Calculated properties

We ran r2SCAN+U on SmCoB5O10 (No. 14) and found that its net moment without 4f moments is 3 μB per formula unit and its magnetisation without 4f moments is 0.23 T. We ran r2SCAN on Nd5Fe2B6 (No. 166) and found that its net moment without 4f moments is 0.00 μB per formula unit. When LiPm2OsO6 (No. 14) is calculated with r2SCAN, the net moment without 4f moments is 0.00 μB per formula unit. We ran r2SCAN+rVV10 on Tb7MnBr12 (R-3) and found that its net moment without 4f moments is 0.00 μB per formula unit. We ran r2SCAN on TmMnGe (P-62m) and found that its net moment without 4f moments is 0.00 μB per formula unit. We ran r2SCAN on K2DyPuO6 (No. 225) and found that its net moment without 4f moments is 0.00 μB per formula unit. When Dy-211 (BaDy2CuO5) is calculated with r2SCAN, the net moment without 4f moments is 0.00 μB per formula unit. We ran r2SCAN on pyrochlore Dy2Ru2O7 and found that its net moment without 4f moments is 0.00 μB per formula unit. When Er2Co12P7 (P-6) is calculated with r2SCAN, the net moment without 4f moments is 6.63 μB per formula unit, the magnetisation without 4f moments is 0.32 T and the spin polarisation at Fermi level percent without 4f moments is 24. When Tl2Tm2PaSe6 (No. 12) is calculated with r2SCAN+rVV10, the net moment without 4f moments is 1 μB per formula unit and the magnetisation without 4f moments is 0.035 T. We ran r2SCAN on SmTl (No. 123) and found that its net moment without 4f moments is 0.00 μB per formula unit. When Tb5Ni2In4 (No. 55) is calculated with r2SCAN, the net moment without 4f moments is 0.00 μB per formula unit.